Calculated properties

laihunite (Fe3Si2O8) by r2SCAN+U -> electrons per atom (filled shells, Fe 3d) 5.8, band centre from the valence band top (filled shells, Fe 3d) -5.70 eV, electrons per atom (filled shells, Si 3p) 0.9, band centre from the valence band top (filled shells, Si 3p) -5.73 eV, electrons per atom (filled shells, O 2p) 5.2, band centre from the valence band top (filled shells, O 2p) -4.30 eV
MgIr2Al (space group P4/mmm) by r²SCAN -> electrons per atom (filled shells, Ir 5d) 8.4, band centre from the Fermi level (filled shells, Ir 5d) -2.55 eV, electrons per atom (filled shells, Al 3p) 2.3, band centre from the Fermi level (filled shells, Al 3p) -4.29 eV
K3In2Sb3 (space group Cmcm) by r2SCAN+rVV10 -> electrons per atom (filled shells, K 3p) 6.0, band centre from the valence band top (filled shells, K 3p) -15.00 eV, electrons per atom (filled shells, In 5s) 1.2, band centre from the valence band top (filled shells, In 5s) -5.89 eV, electrons per atom (filled shells, In 5p) 1.9, electrons per atom (filled shells, Sb 5s) 1.6
Sr12As5N2 (space group C2/m) by r2SCAN+rVV10 -> electrons per atom (filled shells, As 4s) 1.8, band centre from the Fermi level (filled shells, As 4s) -10.42 eV, electrons per atom (filled shells, As 4p) 4.9, band centre from the Fermi level (filled shells, As 4p) -2.35 eV, electrons per atom (filled shells, N 2p) 4.8, band centre from the Fermi level (filled shells, N 2p) -2.19 eV